Simulation summary

With r2SCAN+rVV10, we obtain for neutral antisite Ag on the Pd sublattice (Ag_Pd) in SrPdAg4 (F-43m, cubic) (24-atom cell, from the pure elements) a formation enthalpy of 0.1 eV.